{"compound": "Mo(110) surface with θ_O = 0.5 ML in threefold hollow sites and (2×1) order", "system": "one impact of a neutral 15 eV Ar atom, incident along the normal, on a line that passes 0.97 Å from Mo 0.1 Å below the top and 1.70 Å from Mo at the top, slab at 0 K, depths below the host's highest atom, negative above it", "method": "r²SCAN molecular dynamics", "remark": "one trajectory, not a mean", "nearest-neighbor distance of the projectile at t = 1.3 fs [angstrom]": 3.77, "nearest-neighbor distance of the projectile at t = 8.9 fs [angstrom]": 3.30, "nearest-neighbor distance of the projectile at t = 16.6 fs [angstrom]": 2.90, "nearest-neighbor distance of the projectile at t = 24.4 fs [angstrom]": 2.35, "nearest-neighbor distance of the projectile at t = 33 fs [angstrom]": 1.84, "nearest-neighbor distance of the projectile at t = 37.4 fs [angstrom]": 1.77}
{"compound": "Si0.5Ge0.5(100)-(2×1), with one Cl on each dimer atom", "system": "one impact of a neutral 25 eV Ar atom, incident along the normal, aimed at a point 0.1 Å from the highest Si atom, on a line that passes 0.64 Å from Cl 1.9 Å above the top and 0.10 Å from Si at the top, slab at 0 K, depths below the host's highest atom, negative above it", "method": "r²SCAN molecular dynamics", "remark": "one trajectory, not a mean", "nearest-neighbor distance of the projectile at t = 43.1 fs [angstrom]": 2.66, "nearest-neighbor distance of the projectile at t = 60.6 fs [angstrom]": 2.28, "nearest-neighbor distance of the projectile at t = 129.9 fs [angstrom]": 3.05, "nearest-neighbor distance of the projectile at t = 255.3 fs [angstrom]": 3.63, "nearest-neighbor distance of the projectile at t = 381.3 fs [angstrom]": 3.34, "nearest-neighbor distance of the projectile at t = 465.3 fs [angstrom]": 3.46}
{"compound": "hydrogen-terminated silicon (100) in the 2×1 reconstruction (one H at each end of every dimer)", "system": "one impact of a neutral 50 eV Ar atom, incident at 55° from the normal, on a line that passes 1.07 Å from H 1.4 Å above the top and 1.85 Å from Si at the top, slab at 0 K, depths below the host's highest atom, negative above it", "method": "r²SCAN molecular dynamics", "remark": "one trajectory, not a mean", "nearest-neighbor distance of the projectile at t = 184.9 fs [angstrom]": 3.05}
{"compound": "α-quartz SiO2(0001), bare and closed by Si–O–Si bridges", "system": "one impact of a neutral 25 eV Ne atom, incident along the normal, aimed at a point 0.1 Å from the highest Si atom, on a line that passes 1.57 Å from O at the top and 1.51 Å from O 0.1 Å below the top, slab at 0 K, depths below the host's highest atom, negative above it", "method": "r²SCAN molecular dynamics", "remark": "one trajectory, not a mean", "nearest-neighbor distance of the projectile at t = 36.2 fs [angstrom]": 2.67, "nearest-neighbor distance of the projectile at t = 44.9 fs [angstrom]": 3.33}